{"compound": "monoclinic ZrVS2Se2", "space_group": "Pm", "system": "ε_[001] = +1%, uniaxial", "method": "DFT-LDA", "electronic DOS in a window of about ±0.2 eV centered on the Fermi energy [states/eV per atom]": 0.608, "spin polarization around the Fermi energy [%]": 47.64, "maximum atom-resolved spin moment [Bohr magnetons]": 0.800}